Simulation summary

Q: What does DFT (r2SCAN) give for AsGa$_2$N (space group R3m, rhombohedral) (+0.8% (0001) biaxial strain)?
A: The ε$_⊥$ (normal to the (0001) plane) is -0.412 %.

Q: What does r²SCAN+rVV10 give for Ga$_2$Ge$_2$S$_5$ (space group P$\bar{3}$m1, trigonal) (-2.4% (0001) biaxial strain)?
A: The ε$_⊥$ (normal to the (0001) plane) is 2.054 %.

Q: What does DFT (r2SCAN) give for Ni$_2$Se$_3$ (space group R$\bar{3}$, rhombohedral) (-1% (0001) biaxial strain)?
A: The ε$_⊥$ (normal to the (0001) plane) is 1.283 %.

Task: estimate the DFT (r2SCAN) result for CoAgCu3 (space group R3m) (-3% biaxial strain in the (0001) plane).
Answer: ε$_⊥$ (normal to the (0001) plane) 2.079 %

Task: estimate the hybrid DFT (HSE06) result for palmierite-type strontium orthovanadate (+1.5% (0001) biaxial strain).
Answer: ε$_⊥$ (normal to the (0001) plane) -0.928 %

Q: What does HSE06+D3 give for HgIInTe (space group P3m1, trigonal) (-0.8% (0001) biaxial strain)?
A: The ε$_⊥$ (normal to the (0001) plane) is 0.714 %.

Task: estimate the DFT (r2SCAN) result for MnN$_3$Sr$_3$ (space group P6$_3$/m, hexagonal) (+1% (0001) biaxial strain).
Answer: ε$_⊥$ (normal to the (0001) plane) -0.648 %

Q: What does DFT-PBEsol give for Mg4S2SeTe (space group P3m1) (-1% biaxial strain in the (0001) plane)?
A: The ε$_⊥$ (normal to the (0001) plane) is 1.069 %.